Simulation summary

According to r2SCAN meta-GGA, the (010) surface of In2MnS6Zr2 [No. 12] (film thickness 5.4 Å) (remark: not the ground state) has a specific surface energy of 1.06 J/m².
According to DFT (PBEsol), CoRh3Ru3 [No. 160] has an average volume per atom of 13.1 Å^3/atom.
At the DFT (PBEsol) level, Cd6O8Sn [No. 225] shows a bulk modulus of 127 GPa.
At the HISS level, Al3Ga4InSe8 [No. 156] shows a calculated largest energy gap near the Fermi level of 1.989 eV and a calculated HOMO-LUMO energy gap ΔEHL of 1.989 eV.
According to SG4, CsO4Rb2Tc [No. 121] has a bulk modulus of 27 GPa.
According to r2SCAN+rVV10, FeSeS [P213] has a formation energy per atom of -0.46 eV/atom.
According to DFT (PBEsol), BiLa2SbSc2 [No. 107] has a N(E) within ~0.2 eV of EF of 1.470 states/eV per atom, a G_VRH of 30.98 GPa, a Young's modulus E in the Hill approximation of 80.25 GPa, a C11 of 96.70 GPa, a C12 of 52.37 GPa and a C13 of 42.25 GPa.
At the r2SCAN meta-GGA level, Pt substituting for Pd (site 2 of 2) in Fe3Pd2 [P4/mmm] (25% Pt) shows a lattice parameter a of 2.750 Å, a c of 17.74 Å, a mean distance between the dopant and its 12 nearest neighbours of 2.693 Å and a change in cell volume per atom of 0.344 %.
According to PBEsol+DMFT, As_{P} in CrPPd5 [No. 123] (substituted fraction x = 1/4) has a maximum PM-phase persistent d-shell moment of 4.220 μ_B and a largest instantaneous d-electron local moment of 4.329 μ_B.
According to r2SCAN meta-GGA, the (100) surface of V2GeO6 [C2/m] (20.6 Å film) has a mean nearest-neighbor separation of 1.837 Å, a z_max − z_min of the slab's atomic positions of 20.10 Å and a minimum distance between any two atoms of 1.774 Å.
According to PET-OMAD-S (machine-learned potential), the (010) surface of Ga2Mg3Zn3 [No. 63] (film thickness 10.2 Å) has a specific surface energy of 0.70 J/m².
According to optPBE-vdW, Ni2Si3W [No. 26] has a N(E) within ~0.4 eV of EF of 0.274 states/eV per atom.
According to r2SCAN meta-GGA, B_{i}× in Cr3Mo5N8 [No. 25] (32-atom supercell) has a N(E) within ~0.4 eV of EF of 0.382 states/eV per atom, an electron spin polarization in an energy window around EF of 31.15 %, a total magnetization of the cell of 9.664 μ_B and a maximum local spin moment of 2.461 μ_B.
According to vdW-DF3-opt1, Ga_{Al} in AlInZr6 [No. 200] (substituted fraction x = 1/4) has a N(E) within ~0.4 eV of EF of 1.104 states/eV per atom.
At the PET-OMat-S (machine-learned potential) level, the (11-20) surface of K3Na3Bi2 [P3m1] (14.1 Å film) shows a specific surface energy of 0.24 J/m².
At the r2SCAN meta-GGA level, Ca_{Sr} in Ag2BaF2SrTe2 [No. 99] (substituted fraction x = 1/4) shows a lattice parameter a of 4.416 Å, a c of 9.730 Å, a mean distance between the dopant and its 4 nearest neighbours of 2.363 Å and a change in cell volume per atom of -0.891 %.
At the r2SCAN+SOC level, Na_{Sr} in Ba2O6SrTa [No. 14] (substituted fraction x = 1/4) shows a N(E) within ~0.4 eV of EF of 0.993 states/eV per atom.
At the rVV10 level, the (101) surface of Fe2Ge2Th [No. 139] (film thickness 3.8 Å) shows a magnetic moment of 0.79 μB/atom.
According to DFT-LDA, Al2HgSe2Te2 [No. 1] has a formation energy per atom of -0.52 eV/atom.
At the DFT (PBEsol) level, the (110) surface of Pb3Sn2SeTe4 [I4/mmm] (6.3 Å film) shows a specific surface energy of 0.18 J/m².
At the DFT (PBEsol) level, a (010) surface slab of Mo2V (thickness ≈ 11 Å, indexed as {110} in the underlying cubic cell, Nb substituted for the outermost V) shows a N(E) within ~0.2 eV of EF of 0.815 states/eV per atom.
According to r2SCAN+D4, the (001) surface of NaCuF3 [Pnma] (10.7 Å film) has a maximum local spin moment of 0.783 μ_B.
At the PET-OMat-S (machine-learned potential) level, Sb substituting for Ge in Zr5Ge3 [P63/mcm] (1 in 12) shows a ΔE_sub of 0.39 eV.
At the TM level, CaIrO3 [Cmcm] shows a N(E) within ~0.4 eV of EF of 0.529 states/eV per atom.
At the DFT-LDA level, the (001) surface of FePt2 [I4/mmm] (11.3 Å film) shows a N(E) within ~0.2 eV of EF of 0.858 states/eV per atom, an electron spin polarization in an energy window around EF of -26.40 % and a maximum local spin moment of 2.979 μ_B.
According to HSE06 hybrid DFT, N_{O} in Ba3InO [No. 221] (dopant: N, 12.5%) has a N(E) within ~0.4 eV of EF of 0.720 states/eV per atom.
At the HISS level, In_{Zn} (5-fold site) in Rh2SrZn2 [No. 69] (substituted fraction x = 1/12) shows a N(E) within ~0.4 eV of EF of 0.323 states/eV per atom.
According to WC, C_{O} (6-fold site) in barium zirconate [No. 140] (dopant: C, 4.17%) has a total magnetization of the cell of 2 μ_B and a maximum local spin moment of 1.147 μ_B.
At the optB88-vdW level, titanium diselenide [No. 166] shows a N(E) within ~0.2 eV of EF of 0.282 states/eV per atom and an average vF of 3.153 10⁵ m/s.
At the HSE06 hybrid DFT level, the (100) surface of CaGe2NiSi [No. 107] (film thickness 6.3 Å) (remark: doubtful: it includes the strain energy of another functional's geometry) shows a specific surface energy of 0.92 J/m².
According to DFT-LDA, Br5Cs3Fe [No. 140] has a maximum local spin moment of 3.396 μ_B.
According to PET-OMat-S (machine-learned potential), RuAl3 [P42/mnm] has a formation energy per atom of -0.48 eV/atom.